Calculated properties

compound; symmetry; system; method; remark; substitution energy [eV]
Na₄AgCl₅; No. 12; Se substitutional on Cl (site 2 of 3), 1 in 15; DFT-PBEsol; -; 3.50
Mg₁₄YSn; No. 38; Cd substitutional on Mg (site 4 of 7), 1 in 42; DFT-r2SCAN; -; -0.33
LaNiSb; P63/mmc; Si substituting for Sb, 1 in 8; mBEEF; doubtful: it includes the strain energy of another functional's geometry; 0.92
In2Al4As5Sb; P3m1; Ge substituting for Al (site 2 of 4), 1 in 16; DFT (LDA); doubtful: it includes the strain energy of another functional's geometry; 1.54
Cu₂WO₅; No. 12; N substitutional on O (4-fold site), 1 in 20; DFT-PBEsol; doubtful; 2.71
hexagonal WC; -; Nb substitutional on W, 1 in 18; PET-OMat-S (machine-learned potential); -; -0.21
LaRhGa; No. 129; Ge substitutional on Ga, 1 in 8; DFT-HSE06; -; -0.40
Sc₂Se; No. 194; Ta substitutional on Sc, 1 in 16; DFT (LDA); doubtful: it includes the strain energy of another functional's geometry; 1.24
ordered Hf₀.₇₅Ti₀.₂₅N; No. 123; C substitutional on N (next to 2 Hf and 4 Ti), 1 in 16; SevenNet-0 (machine-learned potential); -; 1.22
ordered ZnS₀.₆₂₅Se₀.₃₇₅; No. 25; Al substitutional on Zn (site 4 of 5), 1 in 16; DFT-PBEsol; -; 1.04
RhPd3Te6; R3; Br substituting for Te (site 2 of 2), 1 in 18; DFT-HSE06; -; -0.01
cubic ScN; -; Li substitutional on Sc, 1 in 16; DFT-HSE06; -; 7.05
Zr₂Ta₂WC₅; No. 12; Hf substitutional on Zr, 1 in 6; r2SCAN+D3(BJ); -; -0.10
ZrNiInSe₃; No. 63; Mn substitutional on Ni, 1 in 6; DFT-PBEsol; -; 0.15
TiMnTe₄; No. 164; P substitutional on Te (next to 3 Ti), 1 in 16; DFT-HSE06; doubtful: it includes the strain energy of another functional's geometry; 0.66
TaTi₄C₅; No. 87; Si substitutional on C (next to 2 Ta and 4 Ti), 1 in 15; DFT-PBEsol; -; 3.49
rhombohedral BaTiO3; R3m; Cu substituting for Ti, 1 in 9; DFT-PBEsol; -; 10.05
In₄Ga₄Se₇Te; No. 6; Zn substitutional on In (site 1 of 4), 1 in 8; DFT (LDA); doubtful: it includes the strain energy of another functional's geometry; 0.69
Ta4CoP; I422; C substituting for P, 1 in 4; DFT-HSE06; doubtful: it includes the strain energy of another functional's geometry; 3.27
La₅Sb₃; No. 193; Ga substitutional on Sb, 1 in 12; DFT-PBEsol; -; 1.89
SrV₂O₆; No. 12; K substitutional on Sr, 1 in 6; DFT-HSE06; doubtful: it includes the strain energy of another functional's geometry; 5.61
Cu3AsS2Se2; Fmm2; Ge substituting for As, 1 in 4; r2SCAN+D3(BJ); -; -1.15
K₅AuBi₂; No. 166; Na substitutional on K (next to 6 Bi and 8 K), 1 in 20; DFT-PBEsol; -; 0.31
AlN; Fm-3m; As substituting for Al, 1 in 27; DFT-HSE06; doubtful: it includes the strain energy of another functional's geometry; 7.14
2H-MoSe2; P63/mmc; Ni substituting for Mo, 1 in 8; PET-OMat-S+D3(BJ) (machine-learned potential); -; 3.07
Ta2MoSi2; P4/mbm; Al substituting for Si, 1 in 12; DFT-r2SCAN; -; 0.78
6H-BaRuO₃; No. 194; Sr substitutional on Ba (site 1 of 2), 1 in 6; MACE-MPA-0 (machine-learned potential); -; 0.02
ordered Ta₀.₅Nb₀.₅Sn₂; No. 140; As substitutional on Sn, 1 in 16; DFT-PBEsol; -; -0.24
Ni2AuCuSn4; P-3m1; Bi substituting for Sn (next to 3 Cu and 3 Ni), 1 in 16; r2SCAN+SOC; doubtful: it includes the strain energy of another functional's geometry; 0.52
HfNiAl₅; No. 123; Zr substitutional on Hf, 1 in 4; r2SCAN-L; doubtful: it includes the strain energy of another functional's geometry; -0.41
Fe₄CoB₂Si; No. 69; Ga substitutional on B, 1 in 8; DFT-r2SCAN; -; 1.61
Cu₂HgSnSSe₃; No. 8; Ga substitutional on Sn, 1 in 4; PET-MAD-S 1.6+D3(BJ) (machine-learned potential); -; -0.79